crystal & symmetry & functional & remark & ΔE$_f$ [eV/atom] \\
\hline
InAl$_4$P$_3$As$_2$ & I$\bar{4}$m2, No. 119 & HSE & - & -0.61 \\
Mg$_2$AsN$_3$ & Cmc2$_1$, No. 36 & r2SCAN+SOC & doubtful: it includes the strain energy of another functional's geometry & -0.66 \\
AgSn$_4$ & I4/mmm, No. 139 & GGA-PBEsol & - & 0.00 \\
Pd3Pt5B4 & Cm & MACE-MPA-0 (machine-learned potential) & doubtful: it relaxed to a cell whose proportions differ from the given one's by over 8% & -0.28 \\
Sn4SiS4Se6 & P3m1 & SCAN & doubtful: it includes the strain energy of another functional's geometry & -0.36 \\
LiSnP & P6$_3$mc, No. 186 & r²SCAN & - & -0.11 \\
ZrTaSnSe$_6$ & P3m1, No. 156 & r²SCAN & doubtful: it includes the strain energy of another functional's geometry & -0.93 \\
Zr$_2$PdAu & Fm$\bar{3}$m, No. 225 & r²SCAN & - & -0.53 \\